Simulation summary

Task: estimate the PET-MAD-S 1.6 (machine-learned potential) result for Ti2CSi MAX phase (+0.5% (0001) biaxial strain).
Answer: energy relative to the unstrained cell 0.487 meV/atom and mean in-plane stress, positive in tension 1.216 GPa